## IrVO₄ in No. 109
DFT (r2SCAN) results
cell volume per atom: 10.3 Å3/atom

## K2NaCoF6 in Fm-3m
DFT (r2SCAN) results
calculated bandgap: 2.55 eV

## potassium lutetium sulfide in No. 194
DFT (r2SCAN) results
formation enthalpy: -2.09 eV/atom

## As4TeSe5 in P-1
r²SCAN+rVV10 results
formation enthalpy: -0.12 eV/atom

## beryllium oxide in No. 194
r²SCAN+rVV10 results
formation enthalpy: -2.88 eV/atom
observed: BeO (P63mc): formation enthalpy -610 kJ/mol (298 K)

## Y3AuO6 in P-1
DFT (r2SCAN) results
crystallographic density Dx: 6.86 g/cm^3
energy above the convex hull of competing phases: -27 meV/atom
cohesion energy: 6.29 eV/atom

## LiRh2Si2 in I4/mmm
DFT-PBE results
cell volume per atom: 15.7 Å3/atom

## KVN₂ in No. 122
hybrid DFT (HSE06) results
calculated bandgap: 1.64 eV

## LuAsTe in No. 129
r²SCAN+rVV10 results
formation enthalpy: -1.23 eV/atom

## CaV₄O₅ in No. 87
DFT (r2SCAN) results
cell volume per atom: 10.5 Å3/atom

## Cu₂FeTiS₄ in No. 111
DFT (r2SCAN) results
calculated bandgap: 0.57 eV

## K₃BeAlS₄ in No. 5
DFT-PBE results
crystallographic density Dx: 2.09 g/cm^3
energy above the convex hull of competing phases: 15 meV/atom
cohesion energy: 3.67 eV/atom